cubic diamond (C), vacancy-Be pair ($\mathrm{V_{C}}$–$\mathrm{Be_{C}}$), +1 charge state, S = 1/2, symmetry close to Cs by HSE06 (remark: may not be the lowest state of this charge) -> summed spin population Σρ(Be) 0.13 electrons, summed spin population Σρ(C) 0.87 electrons